Computed values

r2SCAN gives a vacancy of O in cubic Y2O3 [Ia-3] (charge 0, atom: Y with 5 O at 2.22 to 2.35 Å, 2.3 Å from the defect) (remark: leaves out electrons in basins with no nucleus) a ground-state Bader charge of Y of 1.93 e and a defect-induced change in the Bader charge on yttrium of -0.27 e. r2SCAN (VASP) predicts that yttrium on a gallium site at a coherent twin boundary (CTB) on (111) in gallium(III) arsenide [F-43m] (a rotation twin, charge 0) has a net atomic charge of Y from Bader analysis, site nearest the fault plane of 1.8 e, a closest yttrium–arsenic contact at the position nearest the plane of the fault of 2.711 angstrom, an Y off-site displacement (site nearest the fault plane) of 0.03 angstrom, a Bader charge of Y far from the fault of 1.8 e, a minimum Y–As distance far from the fault plane of 2.715 angstrom and an off-site shift Δr(Y) at a site remote from the fault of 0.02 angstrom. r2SCAN+rVV10 gives Y adatom on a free-standing 1H-MoS2 monolayer containing a single top-layer S vacancy (where it lands from above) a QB(Y) of 1.62 e, a m_Hirshfeld(Y) of 0.19 Bohr magnetons, a M_tot of 1 Bohr magnetons, a minimum Y–Mo distance of 2.91 angstrom and a minimum Y–S distance of 2.91 angstrom. r2SCAN gives an extra Y atom in hydrogenated amorphous silicon nitride (SiN:H) with 20% H (charge +1, mean over cells) (remark: the glass is a bond-switching model) an atoms-in-molecules charge of Y at the migration TS of 2.13 e, a saddle-point net spin moment for migration of 0 Bohr magnetons, an Y nearest-neighbor distance at the top of the migration barrier of 2.16 angstrom and an E_strain(TS) of the amorphous host, migration of 7.12 eV.